{"formula": "I4K2Te", "sg": "I4/mmm, tetragonal", "xc": "rSCAN", "ΔE_f [eV atom⁻¹]": -1.13}